First-principles data

| crystal | system | theory | remark | result |
|---|---|---|---|---|
| (1̄11) surface of monoclinic ZrO₂, hydroxylated with 2.3 terminal and 2.3 bridging OH plus 2.3 H₂O per nm² | reaction O-H* + AlCl3 → O-AlCl2* + HCl (first ligand exchange), A_cell = 1.33 nm² | r2SCAN+rVV10 | this method missed its lab check on barriers; a higher saddle may lie on the way; other bonds change too | transition-state energy above the adsorbed reactants 1.09 eV; ΔE‡ relative to separated reactants -2.37 eV; reverse barrier from the adsorbed products 0.41 eV; maximum rise in energy from any state to a later one on the full reaction and desorption profile 1.36 eV |
| amorphous InGaZnO₄ with 6.9×10¹⁴ OH/cm² | reaction O-SiH2Cl* + H2O → O-SiH2(OH)* + HCl (co-reactant's ligand exchange; following O-H* + SiH2Cl2 → O-SiH2Cl* + HCl; the grafted Si is bonded to one O of the surface), in-plane supercell area 1.16 nm² | rev-vdW-DF2//r2SCAN+rVV10 | r2SCAN+rVV10 missed its lab check on barriers; one patch of a glass that a learned potential made; other bonds change too; the saddle covers only part of the step | transition-state energy relative to the adsorbed state 1.06 eV; apparent activation energy (TS relative to the separated reactants) 0.38 eV; Ea,rev (from an intermediate) 0.92 eV |
| amorphous SiO₂ (densified) | reaction Si-O + NH3 → Si-NH2 + H-O of one molecule with one Si-O bond, scission of one 1.63 Å bond chosen for its low-energy product, with 4 O around the attacked silicon and 2 Si subtending 138° at the leaving oxygen | r2SCAN on r2SCAN+rVV10 geometries | barely checked against measurements; the glass is a bond-switching model; other bonds change too; probably about 0.2 eV too low, to judge by coupled cluster on molecules; includes the molecule's move from another atom, where it may react more easily | energy barrier relative to the most stable pre-reaction complex at the bond 0.81 eV |
| OH- and H-passivated Si(100)-2×1 with one of each per dimer, lined up on opposite sides of the dimer row | reaction O-H* + Si2Cl6 → O-Si(SiCl3)Cl2* + HCl (first ligand exchange; SiCl3 = trichlorosilyl), A_cell = 1.18 nm² | r2SCAN+rVV10 | this method missed its lab check on barriers; a higher saddle may lie on the way; a lower path may exist | transition-state energy above the adsorbed reactants 0.52 eV; ΔE‡ relative to separated reactants -0.13 eV; reverse barrier from the adsorbed products 0.66 eV; maximum rise in energy from any state to a later one on the full reaction and desorption profile 0.52 eV |
| OH-terminated β-Ga₂O₃(010) with 5.8 terminal OH/nm² plus 5.8 bridging OH/nm² | reaction O-H* + Sn(OMe)4 → O-Sn(OMe)3* + MeOH (first ligand exchange), in-plane supercell area 1.37 nm² | rev-vdW-DF2//r2SCAN+rVV10 | r2SCAN+rVV10 missed its lab check on barriers; a higher saddle may lie on the way; other bonds change too | transition-state energy relative to the adsorbed state 1.30 eV |
| clean GaAs(110) | etch step *GaBr + Br2(g) → *GaBr-Br + Br (on 1 As), where Br is shared with Ga (Br2 splitting its Br-Br bond; once the site has reacted with 1 Br2), A_cell = 1.35 nm² | rev-vdW-DF2//r2SCAN+rVV10 | not checked against measurements; a barrierless path may exist; a higher saddle may lie on the way; a lower path may exist; the molecule first splits at other atoms; the saddle covers only a later part of the step | Ea from the start of the path 0.57 eV; E(TS) − E(separated reactants) -1.45 eV |
| bare monoclinic HfO2(-111) | reaction TiCl4 → TiCl3* + Cl* (dissociative adsorption), 1.31 nm² cell | RPBE//r2SCAN+rVV10 | r2SCAN+rVV10 missed its lab check on barriers | transition-state energy above the adsorbed reactants 0.52 eV; ΔE‡ relative to separated reactants -0.43 eV; barrier ΔE‡ to the back reaction 0.20 eV |
| H-terminated Ge(111) (one H per surface Ge atom) | etch step (*Ge)SiI3 + HCl(g) → *GeH + SiI3Cl(g) (HCl breaking the last Si-Ge back bond), A_cell = 1.25 nm² | rev-vdW-DF2//r2SCAN+rVV10 | r2SCAN+rVV10 missed its lab check on barriers | intrinsic activation barrier (referenced to the adsorbed reactants) 1.83 eV; E(TS) − E(separated reactants) 1.59 eV; reverse barrier from the adsorbed products 2.03 eV; largest forward energy span between any two states of the reaction profile, including desorption 1.83 eV |
| otherwise H-terminated C(111) diamond surface | reaction NH2* → NH* + H* (decomposition of an adsorbed fragment; the group's H moves to a surface C atom that is two bonds from its site) at two neighbouring top atoms (C-NH2 and bare C), A_cell = 0.88 nm² | HSE06-D3(BJ)//r2SCAN+rVV10 with a ωB97M-V cluster correction | r2SCAN+rVV10 missed its lab check on barriers | barrier height ΔE‡ 1.55 eV; barrier ΔE‡ to the back reaction 1.55 eV |
| H-covered GaP(001), 2×2 reconstructed | reaction Ga(C2H5)3(g) + H* → Ga(C2H5)2* + C2H6(g) (exchange with a surface group; the molecule's C atom bonds to the surface group's H atom, and the rest of the molecule stays on the surface) at a surface P atom, 1 H/dimer, cell area 1.18 nm² | r2SCAN+rVV10 | not checked against measurements | transition-state energy relative to the adsorbed state 0.84 eV; apparent activation energy (TS relative to the separated reactants) -0.37 eV; reverse barrier from the adsorbed products 1.12 eV |
| W(110) with a terrace F coverage of 3.5 nm⁻² | etch step *WF4 + *F → WF5(g) (the W is an adatom, and takes F from the terrace), 1.13 nm² slab cell | RPBE//r2SCAN+rVV10 | not checked against measurements; the reference surface isn't in its lowest form; the surface rearranged as it relaxed | ETS − E_intermediate 0.93 eV; reverse barrier from the adsorbed products 0.21 eV |
| β-ZrF4(100) with one added ZrF4 unit | ligand transfer F* + BCl3 → Cl* + BFCl2, which hands Cl to the added Zr atom (originally bonded to 6 F), 1.54 nm² cell | RPBE//r2SCAN+rVV10 | r2SCAN+rVV10 missed its lab check on barriers | ΔE‡ relative to the adsorbed state 0.00 eV; energy of the transition state relative to the isolated reactants 0.43 eV; reverse barrier from the adsorbed products 0.28 eV |
| clean aluminum (111) surface | reaction AlHMe2 → AlMe2* + H* (dissociative adsorption), in-plane supercell area 1.10 nm² | r2SCAN+rVV10 | this method missed its lab check on barriers | transition-state energy relative to the adsorbed state 0.71 eV; apparent activation energy (TS relative to the separated reactants) -0.52 eV; ΔE‡_rev 0.06 eV |
| otherwise uncovered (110) surface of AlSb | reaction AsH2C(CH3)3(g) + CH3* → AsHC(CH3)3* + CH4(g) (exchange with a surface group; the molecule's H atom bonds to the surface group's C atom, and the rest of the molecule stays on the surface) at a surface Al atom, neighbouring Sb site occupied by H, cell area 1.61 nm² | r2SCAN+rVV10 | not checked against measurements | transition-state energy relative to the adsorbed state 1.22 eV; apparent activation energy (TS relative to the separated reactants) -0.03 eV; reverse barrier from the adsorbed products 1.01 eV |
| clean (110) surface of InAs | reaction H2O(g) → OH* + H* (dissociative adsorption; OH goes to the In atom and H to the As atom) at two bonded surface atoms (bare In and bare As), in-plane supercell area 1.57 nm² | RPBE//r2SCAN+rVV10 | r2SCAN+rVV10 missed its lab check on barriers | transition-state energy relative to the adsorbed state 1.48 eV; apparent activation energy (TS relative to the separated reactants) 1.08 eV; ΔE‡_rev 0.42 eV |
| clean (110) surface of GaSb | reaction NH3(g) → NH2* + H* (dissociative adsorption; NH2 goes to the Ga atom and H to the Sb atom) at two bonded surface atoms (bare Ga and bare Sb), in-plane supercell area 1.58 nm² | ωB97M-V//r2SCAN+rVV10 | r2SCAN+rVV10 missed its lab check on barriers | transition-state energy relative to the adsorbed state 2.29 eV; apparent activation energy (TS relative to the separated reactants) 1.05 eV; ΔE‡_rev 0.83 eV |
| β-Si3N4(0001) with 6.0 F and 6.0 NH per nm² | etch step (*N)2(*NH)SiF + HCl(g) → (*N)(*NH)SiClF + *NH (HCl breaking the Si-N back bond (to *N)), 1.50 nm² cell | RPBE//r2SCAN+rVV10 | r2SCAN+rVV10 missed its lab check on barriers; a higher saddle may lie on the way; the saddle covers only a later part of the step | intrinsic activation barrier (referenced to the adsorbed reactants) 2.06 eV; E(TS) − E(separated reactants) 2.15 eV; overall activation barrier ΔE‡ (largest uphill difference between any state and a subsequent one) 2.15 eV |
| bare (111) surface of cubic bixbyite Y₂O₃ | etch step *Y + *OH + HBr(g) → *Y-Br + H2O(g) (HBr turning OH into H2O; once the site has reacted with 1 HBr), A_cell = 1.94 nm² | r2SCAN+rVV10 | not checked against measurements | intrinsic activation barrier (referenced to the adsorbed reactants) 0.47 eV; E(TS) − E(separated reactants) 0.13 eV; reverse barrier from the adsorbed products 1.16 eV; largest forward energy span between any two states of the reaction profile, including desorption 0.65 eV |
| SnO₂ (amorphous) | reaction Sn-O + H2O → Sn-OH + H-O of one molecule with one Sn-O bond, a single typical 2.05 Å bond between the attacked Sn (bound to 6 O) and the leaving O (bound to 3 Sn, angles to the bond 102° and 130°) | r2SCAN on r2SCAN+rVV10 geometries | barely checked against measurements; a learned potential made the glass; other bonds change too; probably about 0.2 eV too low, to judge by coupled cluster on molecules; the search is unsure in glasses with a metal; includes the molecule's move from another atom, where it may react more easily; the attacked bond doesn't fully break | energy barrier relative to the most stable pre-reaction complex at the bond 0.09 eV |
| clean tantalum (110) surface | reaction Cl* + H* → HCl (ligand's removal by adsorbed hydrogen; following HCl → Cl* + H*), in-plane supercell area 1.23 nm² | rev-vdW-DF2//r2SCAN+rVV10 | not checked against measurements; no saddle was found | E_act 3.46 eV |
| H-terminated Ge(001)-(2×1) | reaction BH3(g) + H* → BH2* + H2(g) (exchange with a surface group; the two bonds swap partners) at a surface Sn atom next to Ge, in-plane supercell area 2.56 nm² | r2SCAN+rVV10 | not checked against measurements; no saddle was found | transition-state energy relative to the adsorbed state 1.03 eV |
| pristine TiC(100) surface | etch step CCl4(g) → CCl3 (on 2 Ti) + Cl (on 1 Ti), where the CCl3 is held only through its Cl, with no bond from its C to the surface (CCl4 breaking its C-Cl bond), 1.21 nm² slab cell | r2SCAN+rVV10 | not checked against measurements | ΔE‡ relative to the adsorbed state 0.39 eV; energy of the transition state relative to the isolated reactants -0.33 eV; activation barrier in the reverse direction 0.27 eV; Ea,overall (largest rise from any state to a later one) 0.39 eV |
| fluorinated wurtzite ZnO(10-10), with 11.9 F per nm² | ligand transfer F* + Al(NMe2)3 → NMe2* + AlF(NMe2)2, which hands NMe2 to a top Zn atom (originally bonded to 4 F and 1 O), 1.34 nm² cell | r2SCAN+rVV10 | this method missed its lab check on barriers; a lower path may exist; its electronic state is in doubt; the surface is metastable, as it has a lower form | ΔE‡ relative to the adsorbed state 0.86 eV; energy of the transition state relative to the isolated reactants -1.68 eV; reverse barrier from the adsorbed products 1.09 eV |
| bare (111) surface of cubic bixbyite In₂O₃ | etch step *OH + *OH → *O + H2O(g) (H2O forming from OH and a neighbouring OH; once the site has reacted with 2 HCl), A_cell = 1.78 nm² | RPBE//r2SCAN+rVV10 | not checked against measurements; the initial surface may have a lower form | forward barrier height ΔE‡ 1.36 eV |